Calculated properties

Formula & Space group & Theory & Result \\
\hline
TlBa2F8 & Imm2 & r²SCAN & Tl–F nearest-neighbor distance 2.16 Å; dNN(F–F) 2.58 Å; Ba–F nearest-neighbor distance 2.66 Å \\
Ra3TiS5 & I4/mcm & r2SCAN+rVV10 & 3d-projected electron count per Ti site in the occupied bands 2.7; 3p-projected electron count per S site in the occupied bands 5.1; occupied S 3p band centre relative to the VBM -1.91 eV \\
HfZrMoPd & P4mm & r²SCAN & average Bader volume per Hf atom 14.7 Å^3; average Bader volume per Zr atom 14.7 Å^3; average Bader volume per Mo atom 21.5 Å^3; average Bader volume per Pd atom 22.3 Å^3 \\
Hf2ZrAl2 & P4/mbm & r²SCAN & lightness in the CIE L*a*b* color space 71; CIELAB a* 2; b* 1; chroma C* 3 \\
Pt4Cu3Ga & P4/mmm & r²SCAN & DOS at the Fermi level (SOC included) 0.20 per eV per atom \\
NbAu2Zn & P4/mmm & r²SCAN & plasma energy 7.09 eV; square root of the mean-square Fermi velocity 7.02 ×10⁵ m/s; product of electrical resistivity ρ and carrier mean free path λ 7.54 ×10⁻¹⁶ Ω m²; smallest intraband plasma frequency 5.55 eV; largest principal plasma frequency 7.75 eV; product of resistivity and electron mean free path along the most favourable axis 6.35 ×10⁻¹⁶ Ω m² \\
ScFeRuSi2 & I-4m2 & r²SCAN & EFG tensor eigenvalue Vzz for Ru 2.22 ×10²¹ V/m²; Ru-site field-gradient asymmetry parameter 0.16; magnitude of e²qQ/h at the Ru site 24.7 MHz; highest pure quadrupole resonance frequency of ruthenium 7.38 MHz; EFG tensor eigenvalue Vzz for Si -0.53 ×10²¹ V/m²; Si-site field-gradient asymmetry parameter 0.08 \\
AgHg3F7 & C2/m & r2SCAN with spin–orbit coupling & spin splitting of the valence band 0.00 meV; spin-splitting coefficient αVB 0.00 eV Å; conduction-band spin splitting 0.00 meV; conduction-band spin-splitting coefficient α 0.00 eV Å \\
C14H6CoKN2O8 & I41/a & r2SCAN+rVV10 & average QTAIM charge of K 0.89 e; average QTAIM charge of Co 1.47 e; average QTAIM charge of C 0.64 e; average QTAIM charge of O -1.20 e; average QTAIM charge of N -1.32 e; average QTAIM charge of H 0.15 e \\
Y4ZnSe3 & I4/mmm & r²SCAN & lightness in the CIE L*a*b* color space 68; CIELAB a* 1; b* 4; chroma C* 4 \\
RbMg2Zn2P3 & R-3m & r²SCAN & calculated minimum direct band gap 0.56 eV \\
Er3CuSiS7 & P63 & r²SCAN & average electron effective mass 0.82 m0 \\
K2BaCeF8 & I-4m2 & r²SCAN & average QTAIM charge of K 0.90 e; average QTAIM charge of Ba 1.73 e; average QTAIM charge of Ce 2.66 e; average QTAIM charge of F -0.77 e \\
Ca2V3O8 & C2/m & r2SCAN+U & hole effective density of states (Nv) at 300 K 2.8e+20 cm^-3; energy offset ΔE to the next same-spin valence band 0.03 eV; absolute VBM↑–VBM↓ separation 1.67 eV \\
Ca2Mn(AsO4)2·2H2O & P-1 & r2SCAN+U & effective mass mn* for electrons 20° away from [1−11] 0.45 m0; effective mass mn* for electrons 17° away from [110] 0.47 m0; effective mass mn* for electrons 16° away from [1−1−1] 0.51 m0 \\
Ag2GeTe2S & Cmc21 & r2SCAN+rVV10 & elastic tensor component C44 9.6 GPa; elastic tensor component C55 14.3 GPa; elastic tensor component C66 11.8 GPa \\